Calculated properties

We ran r2SCAN+rVV10 on the reaction Ru(chd)(CO)3 → C9H7O3Ru* + H* (by C-H scission; Ru(chd)(CO)3 = tricarbonyl(1,3-cyclohexadiene)ruthenium) at a full inhibitor layer of 3-hexyne (bound by hexyne → C6H9* + ½ H2; 3.2 per nm²) on bare (0001) face of ruthenium (1.57 nm² supercell) (remark: not checked against measurements; a product has no bond to the surface, and might desorb; the inhibitors move aside, over an unknown barrier) and found that its reaction energy from the separated reactants to the adsorbed products is 0.43 eV. We ran rev-vdW-DF2 on Mo(110): N2* → 2 N* (remark: not checked against measurements) and found that its reaction energy E_rxn, non-interacting separate adsorbates is -1.97 eV.